{"compound": "tetragonal CuInSnSe4 (1 0 1) surface", "space_group": "I-4", "method": "DFT-r2SCAN", "remark": "may be polar", "γ_surf [J/m^2]": 0.46}
{"compound": "hexagonal DyFe4Be (11-21) surface", "space_group": "P6/mmm", "method": "DFT-r2SCAN", "γ_surf [J/m^2]": 2.11}
{"compound": "monoclinic ordered MgSiSb1.5P0.5 (2 0 1) surface", "space_group": "C2", "method": "DFT-r2SCAN", "remark": "may be polar", "γ_surf [J/m^2]": 0.70}
{"compound": "orthorhombic Ca2PbO4 (0 1 1) surface", "space_group": "Pbam", "method": "DFT-r2SCAN", "γ_surf [J/m^2]": 1.24}
{"compound": "monoclinic Cs4P2Se9 (0 2 1) surface", "space_group": "C2/c", "method": "DFT-r2SCAN", "γ_surf [J/m^2]": 0.16}
{"compound": "monoclinic K2WO4 (1 1 -1) surface", "space_group": "C2/m", "method": "DFT-r2SCAN", "γ_surf [J/m^2]": 0.28}
{"compound": "tetragonal LaMn2Si2 (1 0 3) surface", "space_group": "I4/mmm", "method": "DFT-r2SCAN", "γ_surf [J/m^2]": 1.17}
{"compound": "Tl2In", "space_group": "Cmmm", "system": "(010) surface", "method": "DFT-r2SCAN", "γ_surf [J/m^2]": 0.35}